At the B3LYP-D4/C-PCM level, InP cluster In(OH)2(H2O)-PH2, first transition state of aqueous In-P bond oxidation by H2O2 (4 further explicit waters, etchant at 1 mol/L, multistep oxidation; at this point: P-O forms, O-O breaks and 2 H transfers) shows an In–P(leaving group) distance of 2.524 Å and an imaginary frequency (absolute value) of 533 cm-1.